Simulation summary

Eliashberg theory (on r2SCAN's linear response, with PBEsol's spin-orbit correction) predicts that Ba2O4Ta in I4/mmm has a r2SCAN electronic specific heat coefficient γ, including any spin-orbit correction of 6.46 mJ/(mol K²), an anisotropic Eliashberg Tc (r2SCAN, with any spin-orbit correction) of 0.3 K, an electron-phonon coupling parameter λel-ph of 0.38, a superconducting critical temperature Tc from the isotropic Eliashberg equations of 0.3 K, a clean-limit London penetration depth (r2SCAN, with any spin-orbit correction) of 73 nm and a r2SCAN superconducting coherence length in the clean limit, including any spin-orbit correction of 1732 nm.